First-principles data

When Si at the Bi position in tellurobismuthite (dibismuth tritelluride) is calculated with r²SCAN+rVV10, the closest silicon–tellurium distance, charge state +1 is 2.58 angstrom, the displacement of Si from the lattice site in charge state +1 is 0.77 angstrom, the closest silicon–tellurium distance, charge state -1 is 2.77 angstrom and the displacement of Si from the lattice site in charge state -1 is 0.06 angstrom.